orthorhombic Sr2Au4Ga3Al (C222, no. 21), In_Au (site 3 of 3), site fraction 1/12 | vdW-DF3-opt1 (remark: doubtful: it includes the strain energy of another functional's geometry) | substitution energy: 0.97 eV
trigonal La5ZrZn6Sn6 (P-31m, no. 162), middle impurity pair | r2SCAN | density of states within about 0.4 eV of the Fermi level: 0.371 states/eV per atom | interaction energy of the pair (negative for attraction): -0.308 eV
monoclinic Ag4In5 (C2/m, no. 12), (100) surface, film thickness 5.0 Å | PBEsol | mean distance to the nearest neighbour: 2.889 Å | distance between the film's outermost nuclei: 4.698 Å | shortest distance between two atoms: 2.828 Å
LiBC (P63/mmc), (11-20) surface, 6.9 Å film | revTPSS | calculated band gap: 1.15 eV
rhombohedral LaAg2Zn (R-3m, no. 166), (10-10) surface, film thickness 7.9 Å | r2SCAN | mean distance to the nearest neighbour: 2.804 Å | distance between the film's outermost nuclei: 6.335 Å | shortest distance between two atoms: 2.618 Å
orthorhombic W3GeSi5 (Fmm2, no. 42), neutral V_W (next to 1 Ge and 9 Si), 27 atoms per supercell | r2SCAN | density of states within about 0.4 eV of the Fermi level: 0.153 states/eV per atom
orthorhombic Mg5In (Amm2, no. 38), (100) surface, film thickness 4.8 Å | r2SCAN+SOC | work function: 3.76 eV
GdCuO2, thin film exposing the (11-20) face, ≈7-Å-thick layer with the outermost Gd substituted by La, indices in the ordered crystal's lattice basis | HSE06 | calculated band gap: 3.07 eV
HfTi2VSe8 (P2/m), sheet, 2 layers | r2SCAN+D3(BJ) | spin polarisation near the Fermi level: 70.85 % | largest spin moment on one atom: 1.398 μB
CaNi4Sn2 (I4/mcm), (101) surface, 8.1 Å film | r2SCAN | density of states within about 0.2 eV of the Fermi level: 0.686 states/eV per atom
monoclinic Ti10PdPt (C2/m, no. 12) | PBEsol | calculated band gap: 0.00 eV
hexagonal GdB2 (gadolinium diboride) (P6/mmm, no. 191) | HSE06 | density of states within about 0.2 eV of the Fermi level: 0.317 states/eV per atom | spin polarisation near the Fermi level: -34.75 % | largest spin moment on one atom: 7.194 μB